Calculated properties

At the DFT-PBEsol level, a neutral Ba vacancy in rock-salt BaS (space group Fm-3m) (32-atom cell) (remark: doubtful) shows a net spin magnetic moment per cell of 0.250 μ_B and a maximum local spin moment of 0.035 μ_B.
At the DFT-PBEsol level, Ag substituting for Zn (site 2 of 2) in Cd2HgZn2S5 (space group R3m) (1 in 8) (remark: doubtful) shows a net spin magnetic moment per cell of 0.198 μ_B and a maximum local spin moment of 0.033 μ_B.